DFT results

crystal, system, functional, remark, result
a-HfO2 slab with 6.7 surface OH per nm², "tetrakis(dimethylamido)hafnium adsorbed on a full inhibitor layer of aniline (bound by aniline + OH* → C6H6N* + H2O; 4.2 per nm²), less one molecule per cell,, 1.19 nm² supercell, gas pressure 10 Pa", transition-state theory on r2SCAN+rVV10, not checked against measurements; one patch of a glass that a learned potential made; with estimated vibrations, "log10(equilibrium coverage) of the molecularly adsorbed species at 250 °C, as a fraction of sites and with reactions neglected -7.1"
"SiO2(101) (α-cristobalite, 4.9 single SiOH/nm²)", "MoCl5 adsorbed, 1.63 nm² supercell, gas pressure 10 Pa", transition-state theory on rev-vdW-DF2//r2SCAN+rVV10, not checked against measurements; includes a surface proton's move, "log10(equilibrium coverage) of the molecularly adsorbed species at 250 °C, as a fraction of sites and with reactions neglected -6.5"
"amorphous Si3N4 film surface with NH2 and NH site densities of 4.3 and 4.3 nm⁻², respectively", "(cyclopentadienyl)tris(dimethylamido)hafnium adsorbed on a full inhibitor layer of benzenethiol (bound by PhSH + NH2* → C6H5S* + NH3; 3.4 per nm²), 1.16 nm² supercell, gas pressure 10 Pa", transition-state theory on optB88-vdW//r2SCAN+rVV10, not checked against measurements; one patch of a glass that a learned potential made; the slab has a lower form; with estimated vibrations, "log10(equilibrium coverage) of the molecularly adsorbed species at 250 °C, as a fraction of sites and with reactions neglected -6.5"
bare Ru(0001) slab, "tetrakis(dimethylamido)hafnium adsorbed on a full inhibitor layer of 2,2,6,6-tetramethyl-3,5-heptanedione (enol) (bound by Hthd → C11H19O2* + ½ H2; 1.9 per nm²), less one molecule per cell,, 1.57 nm² supercell, gas pressure 10 Pa", transition-state theory on r2SCAN+rVV10, not checked against measurements; with estimated vibrations, "log10(equilibrium coverage) of the molecularly adsorbed species at 250 °C, as a fraction of sites and with reactions neglected -7.3"
bare W(110) slab, "tetrakis(ethylmethylamido)hafnium adsorbed on a full inhibitor layer of pyridine (bound by pyridine → C5H4N* + ½ H2; 4.7 per nm²), less one molecule per cell,, 1.48 nm² supercell, gas pressure 10 Pa", transition-state theory on rev-vdW-DF2//r2SCAN+rVV10, not checked against measurements; with estimated vibrations, "log10(equilibrium coverage) of the molecularly adsorbed species at 250 °C, as a fraction of sites and with reactions neglected -8.5"
bare Cu(111) slab, "methoxo(methyl)bis(methylcyclopentadienyl)hafnium adsorbed on a full inhibitor layer of aniline (bound by aniline → C6H6N* + ½ H2; 5.4 per nm²), 1.48 nm² supercell, gas pressure 10 Pa", transition-state theory on r2SCAN+rVV10, not checked against measurements; with estimated vibrations, "log10(equilibrium coverage) of the molecularly adsorbed species at 250 °C, as a fraction of sites and with reactions neglected -9.9"
hydroxylated monoclinic ZrO2 (-111) surface with a bridging OH density of 4.5 nm⁻², "RuO4 adsorbed, 1.33 nm² supercell, gas pressure 10 Pa", transition-state theory on rev-vdW-DF2//r2SCAN+rVV10, not checked against measurements; includes a rearrangement of the surface, "log10(equilibrium coverage) of the molecularly adsorbed species at 250 °C, as a fraction of sites and with reactions neglected -3.6"
clean (100) surface of TiN, "HfCl4 adsorbed on a full inhibitor layer of butanethiol (bound by BuSH → C4H9S* + ½ H2; 5.6 per nm²), less one molecule per cell,, 1.78 nm² supercell, gas pressure 10 Pa", transition-state theory on rev-vdW-DF2//r2SCAN+rVV10, not checked against measurements; the reference layer relaxed to a lower form; with estimated vibrations, "log10(equilibrium coverage) of the molecularly adsorbed species at 250 °C, as a fraction of sites and with reactions neglected -10.7"
bare Mo(110) slab, "Mo(C6H6)2 adsorbed on a full inhibitor layer of aniline (bound by aniline → C6H6N* + ½ H2; 2.6 per nm²), 1.54 nm² supercell, gas pressure 10 Pa", transition-state theory on r2SCAN+rVV10, not checked against measurements; a structure isn't fully relaxed; with estimated vibrations, "log10(equilibrium coverage) of the molecularly adsorbed species at 250 °C, as a fraction of sites and with reactions neglected -7.1"
"OH-terminated wz-CoO(0001), 5.7 bridge-bonded OH per nm², a model for cobalt's native oxide", "bis(cyclopentadienyl)ruthenium adsorbed, 1.40 nm² supercell, gas pressure 10 Pa", transition-state theory on optB88-vdW//r2SCAN+rVV10, not checked against measurements; this method nearly closes the oxide's gap, "log10(equilibrium coverage) of the molecularly adsorbed species at 250 °C, as a fraction of sites and with reactions neglected -5.7"
amorphous Al2O3 with 7.2 OH per nm², "1,2,4-triazole adsorbed, 1.11 nm² cell, gas at 10 Pa", transition-state theory on optB88-vdW//r2SCAN+rVV10, not checked against measurements; includes a surface proton's move; one patch of a glass that a learned potential made; the slab has a lower form, "log10(equilibrium coverage) of the molecularly adsorbed species at 250 °C, as a fraction of sites and with reactions neglected -0.1"
bare (100)-oriented Si surface reconstructed into a p(2×2) pattern of tilted dimers, "PH3 adsorbed, 1.18 nm² supercell, gas pressure 10 Pa", transition-state theory on rev-vdW-DF2//r2SCAN+rVV10, this method missed its lab check on desorption, "log10(equilibrium coverage) of the molecularly adsorbed species at 250 °C, as a fraction of sites and with reactions neglected -1.4"
bare Pt(111) slab, "MoO2Cl2 adsorbed on a full inhibitor layer of ethanol (bound by EtOH → C2H5O* + ½ H2; 4.2 per nm²), 1.67 nm² supercell, gas pressure 10 Pa", transition-state theory on r2SCAN+rVV10, not checked against measurements; the reference layer relaxed to a lower form; with estimated vibrations, "log10(equilibrium coverage) of the molecularly adsorbed species at 400 °C, as a fraction of sites and with reactions neglected -8.2"
bare Co(0001), "MoO2Cl2 adsorbed on a full inhibitor layer of aniline (bound by aniline → C6H6N* + ½ H2; 2.0 per nm²), less one molecule per cell,, 1.47 nm² cell, gas at 10 Pa", transition-state theory on rev-vdW-DF2//r2SCAN+rVV10, not checked against measurements; with estimated vibrations, "log10(equilibrium coverage) of the molecularly adsorbed species at 400 °C, as a fraction of sites and with reactions neglected 0.0"
bare NiAl(110), "HfCl4 adsorbed on a full inhibitor layer of aniline (bound by aniline → C6H6N* + ½ H2; 4.3 per nm²), 0.92 nm² cell, gas at 10 Pa", transition-state theory on r2SCAN+rVV10, not checked against measurements; with estimated vibrations, "log10(equilibrium coverage) of the molecularly adsorbed species at 250 °C, as a fraction of sites and with reactions neglected -9.3"
a-TiO2 slab with 4.1 surface OH per nm², "H2 adsorbed on a full inhibitor layer of 3-hexyne (bound by hexyne + H* → C6H11*; 2.7 per nm²), 1.46 nm² supercell, gas pressure 10 Pa", transition-state theory on r2SCAN+rVV10, this method missed its lab check on layers' densities and losses; one patch of a glass that a learned potential made, "log10(equilibrium coverage) of the molecularly adsorbed species at 250 °C, as a fraction of sites and with reactions neglected -7.8"